At the r2SCAN level, Ag3ZnFe3F14 (R-3m) (remark: the magnetic order is undecided) shows a magnetic moment of 0.24 Bohr magnetons per atom.

At the r²SCAN+rVV10 level, Cr2Se2S (Pna21) shows a magnetic moment of 1.20 Bohr magnetons per atom.

At the r2SCAN level, Ta5N3 (P31m) shows a magnetic moment of 0.00 Bohr magnetons per atom.

At the r2SCAN level, Zn2HfGeO6 (Pbca) shows a magnetic moment of 0.00 Bohr magnetons per atom.

According to r2SCAN, NbCr2C2 (Cmcm) has a magnetic moment of 0.00 Bohr magnetons per atom.

According to r²SCANh, α-tin tungstate has a magnetic moment of 0.00 Bohr magnetons per atom.

At the r²SCAN+U level, Ni2Al2O5 (Pmma) shows a magnetic moment of 0.00 Bohr magnetons per atom.

At the HSEsol level, LiBaInP2 (P21/c) shows a magnetic moment of 0.00 Bohr magnetons per atom.

At the r2SCAN level, ordered Zr0.5Ti0.5CrMn (Imm2) shows a magnetic moment of 0.02 Bohr magnetons per atom.

At the r2SCAN level, Ag2InGe (Pmma) shows a magnetic moment of 0.00 Bohr magnetons per atom.

At the r2SCAN level, Hf2W3Tc2Zn (P4/mmm) shows a magnetic moment of 0.00 Bohr magnetons per atom.

According to r²SCAN+U, CoF2 (P42/mnm) has a magnetic moment of 0.00 Bohr magnetons per atom.

At the r²SCAN+rVV10 level, PtSi2P4 (P21/c) shows a magnetic moment of 0.00 Bohr magnetons per atom.

At the r²SCAN+U level, ScCrO4 (I41/amd) shows a magnetic moment of 0.17 Bohr magnetons per atom.

At the r2SCAN level, YNb3O6 (Cm) shows a magnetic moment of 0.00 Bohr magnetons per atom.

According to r²SCAN+rVV10, In2SbTe2 (Cm) has a magnetic moment of 0.00 Bohr magnetons per atom.

According to r2SCAN, Pt3HgCd2 (P4/nmm) has a magnetic moment of 0.00 Bohr magnetons per atom.

According to r²SCAN+rVV10, ScS2 (P42/nmc) has a magnetic moment of 0.00 Bohr magnetons per atom.

At the r²SCAN+rVV10 level, CoAgAs (P21/m) (remark: the magnetic order is undecided) shows a magnetic moment of 0.08 Bohr magnetons per atom.

According to r²SCAN+rVV10, RhOSe (F-43m) has a magnetic moment of 0.00 Bohr magnetons per atom.

According to r2SCAN, CaMn2GeN4 (P21/c) has a magnetic moment of 0.38 Bohr magnetons per atom.

At the r2SCAN level, LaSc3O6 (Pc) shows a magnetic moment of 0.00 Bohr magnetons per atom.

According to r²SCAN+rVV10, Ga2SnO3 (R-3) has a magnetic moment of 0.00 Bohr magnetons per atom.

According to r²SCANh, CoFeO3 (R3c) has a magnetic moment of 0.00 Bohr magnetons per atom.

At the r²SCAN+rVV10 level, IrV2O7 (C2/c) shows a magnetic moment of 0.00 Bohr magnetons per atom.

According to r2SCAN, SnGe (R-3m) has a magnetic moment of 0.00 Bohr magnetons per atom.

According to r²SCAN+rVV10, AuSbS3 (P21/m) has a magnetic moment of 0.00 Bohr magnetons per atom.

At the r2SCAN level, FeRh2Al3 (P4/mmm) shows a magnetic moment of 0.00 Bohr magnetons per atom.

According to r2SCAN, MnCo2B (Immm) (remark: the magnetic order is undecided) has a magnetic moment of 1.38 Bohr magnetons per atom.

According to r2SCAN, TaFe2Rh (P4/nmm) has a magnetic moment of 1.29 Bohr magnetons per atom.

At the r²SCAN+rVV10 level, Ba2SrPb2Sn4 (C2/m) shows a magnetic moment of 0.00 Bohr magnetons per atom.

According to r2SCAN, GdAlO2 (P4/mmm) has a magnetic moment of 0.00 Bohr magnetons per atom.